First-principles data

According to r2SCAN meta-GGA, Cr₄B (space group P4̄m2) (spin-paired calculation) has an enthalpy of formation of 0.0 eV per atom.